r²SCAN+SOC gives the (0001) surface of Ge (P63/mmc) (17.4 Å film) a density of states within about 0.2 eV of the Fermi level of 0.362 states/eV per atom.
GFN1-xTB (tight binding) gives Ge5Si7 (R3) a bulk modulus of 78 GPa.
In experiments on HgSe (F-43m), the bulk modulus is 51.7 GPa (zincblende). GGA-PBE gives zinc blende mercury(II) selenide a bulk modulus of 43 GPa.
GGA-PBEsol gives Cr3MoFeCoB4 (Pm) a net moment of 0.23 μB/atom.